crystal & symmetry & method & result & measured \\
\hline
Zr2Si2AsTe & P4/nmm & r2SCAN & room-temperature resistivity 25.1 micro-ohm cm & - \\
Li2WO3(TeO3) & #146 & r2SCAN & theoretical density 5.75 g cm⁻³; energy relative to competing phases 46 meV atom⁻¹; cohesive energy Ec 5.01 eV/atom & Li2WO3(TeO3) (P21/c): density = 5.729 g/cm³ (calculated from unit cell) \\
K4MgI6 (potassium magnesium iodide) & #229 & DD-r2SCANH with spin-orbit coupling & energy by which the lowest direct gap exceeds the band gap with the DD-r2SCANH functional 0.04 eV & - \\
Cd2SbI & #115 & r2SCAN+rVV10 & ΔEf -0.27 eV/atom & - \\
Ca2CdAs2 (calcium cadmium arsenide) & #36 & HSE06 & ΔEf -1.04 eV/atom & - \\
Th-Os-Be compound ThOsBe & #74 & r2SCAN+rVV10 & theoretical density 13.92 g cm⁻³; cohesive energy Ec 6.40 eV/atom; N(EF) 0.531 per eV per atom & - \\
CsNbWN4 (cesium niobium tungsten nitride) & #173 & r2SCAN & ΔEf -0.81 eV/atom & - \\
Hg(SCN)2 (mercury(II) thiocyanate) & #12 & r2SCAN+rVV10 & lowest zone-center optical phonon frequency 31 cm⁻¹; top of the phonon spectrum at Γ with the LO–TO correction applied 2164 cm⁻¹ & - \\